Computed values

Calculations on a tetragonal Hf₅Ru₄Co(101) slab (space group P4/mmm) (12.5-Å-thick slab) with HISS yield a work function of 3.43 eV.